DFT results

Calculations on a single O₂ molecule in an interstitial position in low-density (5.53 g/cm³) amorphous InGaZnO₄ (cavity-adjacent position occupied in the 0 charge state by spin-triplet O₂, with a 2.38 Å Zn–O bond and the second O uncoordinated by metal) with HISS (remark: a learned potential made the glass; not checked against measurements, and a related check on crystals missed; one site in one model) yield a (2-/0) CTL below the CBM of 0.77 eV, a (-/0) CTL below the CBM of 1.00 eV and a (2-/-) CTL below the CBM of 0.54 eV.